Simulation summary

formula; space group; system; functional; remark; γ_surf [J/m^2]; experiment
TaNbN; P3m1; (11-20) surface, 6.2 Å film; rev-vdW-DF2; doubtful: it includes the strain energy of another functional's geometry; 3.05; -
orthorhombic PtIrSi₂ (100); Pmn2₁; 5.3 Å film; PBE; doubtful: it includes the strain energy of another functional's geometry; 1.94; -
rhombohedral ZnSiSb₂ (112̄0); R3m; 10.7 Å film; PBEsol; doubtful: it includes the strain energy of another functional's geometry; 0.52; -
beta-silicon nitride (0001); -; 5.8 Å film; PW91; doubtful: it includes the strain energy of another functional's geometry; 2.61; Si3N4 (phase not stated): mean surface energy = 1.8 J/m² (clean powder surface)
hexagonal NbSiC₂ (112̄0); P6₃mc; 4.8 Å film; PBE; -; 1.64; -
L11 PtCu; R-3m; (10-10) surface, 5.5 Å film; PET-OMat-S (machine-learned potential); -; 1.82; -
wurtzite indium nitride (112̄0); P6₃mc; 3.5 Å film; LDA; -; 1.40; -
orthorhombic Zn₅S₂Se₂Te (010); Imm2; 8.0 Å film; MACE-MPA-0 (machine-learned potential); -; 0.28; -
cubic cobalt antimony sulfide (CoSbS); P2₁3; (001)-oriented surface, 8.8 Å film; PBE; -; 0.81; -
α-germanium telluride (112̄0); -; 16.9 Å film; PBEsol; doubtful: it includes the strain energy of another functional's geometry; 0.47; -
zabuyelite (Li2CO3); C2/c; (001) surface, 8.7 Å film; PBEsol; doubtful: it includes the strain energy of another functional's geometry; 0.32; -
monoclinic Ti₅C₂N₃ (100); C2/m; 17.5 Å film; PBEsol; doubtful: it includes the strain energy of another functional's geometry; 4.32; -
anatase-type zirconia (110); I4₁/amd; 5.7 Å film; MACE-MPA-0 (machine-learned potential); -; 1.21; ZrO2 (amorphous): mean surface energy = 0.5 J/m² (surface in air, drop solution calorimetry)
Al2NP; P3m1; (11-20) surface, 3.5 Å film; PBE; doubtful: it includes the strain energy of another functional's geometry; 0.36; -
rutile hafnium oxide (001); -; 14.6 Å film; PBE; -; 1.78; -
Ni3Al4; C2/m; (001) surface, 13.7 Å film; WC; doubtful: it includes the strain energy of another functional's geometry; 1.60; -
CaC2-type LuC2; I4/mmm; (100) surface, 8.8 Å film; PBEsol; -; 1.47; -
monoclinic NiCoSi₂ (001); P2₁; 8.8 Å film; PBEsol; -; 1.54; -
L10 ZnPt (110); -; 10.2 Å film; PET-OMAD-S (machine-learned potential); -; 1.70; -
CrN; P-6m2; (11-20) surface, 4.0 Å film; PBE; doubtful: it includes the strain energy of another functional's geometry; 2.61; -
trigonal SnPdNiAu (112̄0); P3m1; 4.0 Å film; SevenNet-0 (machine-learned potential); -; 0.97; -
monoclinic Al₃Cu₂Ag (110); P2/m; 4.8 Å film; LDA; doubtful: it includes the strain energy of another functional's geometry; 0.94; -
PbSn; R-3m; (11-20) surface, 5.1 Å film; PBE; doubtful: it includes the strain energy of another functional's geometry; 0.33; -
monoclinic Ti₅ZrN₆ (100); C2/m; 6.4 Å film; PBEsol; -; 1.71; -
body-centered tetragonal indium (001); -; 18.3 Å film; PW91; doubtful: it includes the strain energy of another functional's geometry; 0.38; In (I4/mmm): mean surface energy = 0.674 J/m² (high temperature, near melting point)
trigonal ZnCdO₂ (112̄0); P3m1; 5.1 Å film; PBEsol; -; 0.82; -
trigonal Al₃CuAg (112̄0); P3m1; 6.3 Å film; SCAN; doubtful: it includes the strain energy of another functional's geometry; 1.04; -
rhombohedral LuCsS₂ (112̄0); R3̄m; 4.0 Å film; MACE-MPA-0 (machine-learned potential); -; 0.34; -
hexagonal magnesium telluride (MgTe); P6₄22; (101̄0)-oriented surface, 6.5 Å film; MS2; doubtful: it includes the strain energy of another functional's geometry; 0.40; -
orthorhombic zirconium disilicide (ZrSi₂); Cmcm; (110)-oriented surface, 14.3 Å film; r2SCAN; doubtful: it includes the strain energy of another functional's geometry; 1.88; -
orthorhombic chromium vanadate (110); Cmcm; 9.2 Å film; PET-OMat-S+D3(BJ) (machine-learned potential); -; 1.90; -
rhombohedral Zn₅S₃Se₂ (112̄0); R3m; 3.9 Å film; PBE; -; 0.25; -